First-principles data

PBEsol+D3(BJ) run on NaAsF6 (sodium hexafluoroarsenate(V)) [R-3, No. 148] finished: atomic volume = 13.2 Å^3/atom
PBEsol run on L12 Ni3Ge [Pm-3m], -4.5% biaxial strain in the (111) plane finished: atomic volume = 10.3 Å^3/atom